Crystal; Space group; System; Theory; Cl surface-atom displacement along the outward normal, referenced to the slab center [Å]
Pr2Ta2O7Cl2; C2/m; (40-1) surface, ending in Cl over O; DFT-r2SCAN; 0.23